When bis(cyclopentadienyl)dihydridomolybdenum adsorbed on a full inhibitor layer of (dimethylamino)trimethylsilane (bound by SiMe3(NMe2) → SiC5H14N* + ½ H2; 2.0 per nm²), less one molecule per cell, on bare W(110) (1.48 nm² cell) is calculated with transition-state theory on rev-vdW-DF2//r2SCAN+rVV10 (remark: not checked against measurements; with estimated vibrations), the Arrhenius activation energy of molecular desorption at 250 °C is 4.05 eV, the log10(k_des/s⁻¹) for molecular desorption at 150 °C is -30.4, the log10(k_des/s⁻¹) for molecular desorption at 250 °C is -21.1 and the log10(k_des/s⁻¹) for molecular desorption at 350 °C is -14.9. When the reaction MoCl5 → MoCl4* + Cl* at a full inhibitor layer of benzotriazole (bound by benzotriazole + OH* → C6H4N3* + H2O; 3.6 per nm²), less one molecule per cell, on a-Al2O3 slab with 7.2 surface OH per nm² (surface cell area 1.11 nm²) is calculated with optB88-vdW//r2SCAN+rVV10 (remark: not checked against measurements; an unconfirmed saddle; one patch of a glass that a learned potential made; the slab has a lower form), the E_TS relative to the separated reactants is -0.65 eV, the reaction barrier from the adsorbed state is 0.99 eV and the transition-state energy difference between the inhibited and uninhibited surfaces (inhibited − uninhibited, each at its best site) is 0.93 eV. When wurtzite AlN with Sc on 33.3% of the cation sites ((0001) film at -1% biaxial strain, one quasi-random Al32Sc16N48 cell, uniform polarization reversal through the layered hexagonal structure) is calculated with r2SCAN meta-GGA, the P_s = ΔP/2 along the c axis is 117.7 μC/cm2. When an O atom (bonded to 1 In and 3 Zn; 2.53 Å from the defect) at an O vacancy holding one H (charge -1; as H on metal; the missing O was bonded to 2 In, 1 Ga and 1 Zn; nearest metals In at 2.1 Å, Ga at 2.1 Å, Zn at 2.2 Å, In at 2.3 Å and Zn at 3.3 Å) in non-crystalline InGaZnO4 is calculated with HSE06 on r2SCAN geometries (remark: such values missed their lab check; a learned potential made the glass; it may ionize in a larger cell; metals trap two of the electrons, and in HSE06 such forms are almost never as stable as charge +1), the ¹⁷O NMR quadrupolar coupling parameter C_Q is -1.94 MHz. When the etch step F2(g) → F (on a further H) + F (on a further Si), with the surface's Si-H parted, which frees HF (the first reaction of F2 near the Si-Si back bond of (*Si)SiF3) on Si(111), with one H on each top Si atom (1.15 nm² cell) is calculated with RPBE//r2SCAN+rVV10 (remark: not checked against measurements), the reaction energy with the separated reactants as the zero of energy is -6.26 eV. When a defect pair of a Mg-for-Si substitution and interstitial H (Mg_Si–H_i) in beta-silicon nitride (space group P63/m, #176) (charge 0, spin 1/2, about Cs symmetry, nucleus: Mg with 4 N at 1.92 to 2.07 Å and 1 H at 2.12 Å, part of the defect, 1.94 Å from the atom with the most spin) is calculated with r2SCAN on HSE06 geometries, the ²⁵Mg quadrupolar coupling constant C_Q is 16.8 MHz and the Voronoi spin population of the atom is -0.002 electrons. When the aqueous cleavage of the Si-C bond of Si(OH)3-C≡CH (a cluster model of a low-k film, as made or after a plasma) by OH⁻ (1 M etchant, 3 more waters treated explicitly, associative channel) is calculated with ωB97M-V/C-PCM//B3LYP-D4 (remark: this method missed its lab check), the reactant-complex free energy at 25 °C, referenced to the free reactants is -27.0 kJ mol⁻¹, the ΔG‡(TS1) vs. separated reactants (Si–O formation + H transfer, 25 °C) is 27.9 kJ mol⁻¹, the Gibbs free energy change for forming the intermediate adduct from the separated reactants at 25 °C is -7.4 kJ mol⁻¹, the ΔG_TS2 relative to the free reactants (Si-C breaking with H transfer, T = 25 °C) is 9.4 kJ mol⁻¹ and the Gibbs energy ΔG of the post-reactive complex relative to the reactants at infinite separation (25 °C) is -66.0 kJ mol⁻¹. When a P-for-Cd substitution (P_Cd) in wurtzite cadmium selenide is calculated with HSE06 hybrid DFT (remark: spin-orbit coupling matters here, and is left out), the trap level E_t − E_v (+/3+) is 0.38 eV and the trap depth E_c − E_t (+/3+) is 1.20 eV. When the gas-phase reaction SnCl3(NHtBu) → SnCl3 + NHtBu is calculated with a collision-limit estimate on r2SCAN-D4//PBE0-D3(BJ) (remark: not checked against measurements), the log₁₀ of the upper-bound high-pressure-limit rate coefficient in s⁻¹ at 200 °C is -8.0, the log₁₀ of the upper-bound high-pressure-limit rate coefficient in s⁻¹ at 300 °C is -3.1 and the log₁₀ of the upper-bound high-pressure-limit rate coefficient in s⁻¹ at 400 °C is 0.4. We ran DD-r2SCAN on a Hg-for-Zr substitution (Hg_Zr) in monoclinic zirconium dioxide (space group P21/c, #14) (global-minimum configuration found for each charge state) (remark: not checked against measurements) and found that its Ω_rel for q = -2 with E_F at the valence-band maximum is 10.2 Å^3, its relaxation volume at charge -2, Fermi level at the bottom of the conduction band is 9.6 Å^3, its strain derivative of the defect formation energy, dE_f/dε, for biaxial tension in the (001) plane, q = -2, E_F at the VBM is -234 meV/% and its strain sensitivity of the charged-state formation energy at the VBM, q = -2, uniaxial tensile stress along [100], signed per unit tensile strain is -118 meV/%. When an ordered monolayer of the thiol C18H38S (R-SH → RS* + ½ H2, R = octadecyl) on unmodified copper (100) is calculated with BEEF-vdW on rev-vdW-DF2 geometries (remark: not checked against measurements; without the metal adatoms that real thiolates bind; a small difference, which magnifies errors), the reaction energy per additional molecule as coverage goes from 3.94 to 4.51 nm⁻² (negative if favourable) is -3.2 eV and the reaction energy per additional molecule as coverage goes from 4.51 to 5.26 nm⁻² (negative if favourable) is 0.0 eV. We ran rev-vdW-DF2//r2SCAN+rVV10 on the reaction O-H* + WF6 → O-WF5* + HF (first ligand exchange) on hydroxylated monoclinic HfO2(001), with 7.6 bridging OH per nm² (cell area 1.06 nm²) (remark: r2SCAN+rVV10 missed its lab check on barriers; a barrierless path may exist; includes a rearrangement after desorption; other bonds change too; the saddle may be that of another motion) and found that its overall activation energy (maximum energy increase from any state to any later state, including desorption) is 0.94 eV.